crystal, symmetry, system, method, remark, result, experiment
Ta₅W₄C₁₀, P1̄, (120) slab, r²SCAN, -, surface energy σ 1.58 J/m2, -
melilite-type Ca₂ZnGe₂O₇, -, -, DD-r2SCANH with spin-orbit coupling, -, DD-r²SCANH E_g(min. direct) − E_g(fundamental) 0.00 eV, -
ringwoodite (Mg₂SiO₄), -, -, HSE06, -, calculated direct band gap 7.04 eV, "Mg2SiO4 (forsterite, Pnma): optical gap 7.5 eV (single crystal, onset of absorption, possibly excitonic, band gap may be higher, optical transmission)"
NaInSnTeSe₆, C2, -, r2SCAN+rVV10, -, calculated bandgap energy 0.88 eV, -
Er₂Pd₆Be, Fm3̄m, -, r²SCAN, -, ρ_calc 11.33 g/cm^3; E_hull (compound itself excluded from the hull) -68 meV atom⁻¹; DOS at the Fermi level 0.27 per eV per atom, -
CsBiO₂, R3̄, (0001) slab, r2SCAN+rVV10, perhaps lowered by a distortion, surface energy σ 0.33 J/m2, -
SrCa₂N₂, Ibca, (110) slab, r2SCAN+U, may be polar, surface energy σ 0.91 J/m2, -
MgTa2O4, Pnnm, -, r²SCAN, -, compression modulus 187 GPa, -
Ti₃Pt₂C₂, P2/m, -, r²SCAN, -, compression modulus 218 GPa, -
Sc₃Hf₆Co₈, P2/m, -, r²SCAN, -, volume 16.2 Å^3/atom, -
KRh₂O₄, Pmmn, (010) slab, r²SCAN, -, work function 1.38 eV, -
HfSnS₃, Pnma, -, r2SCAN+rVV10, -, shear modulus μ 39 GPa; Young's modulus 102 GPa, -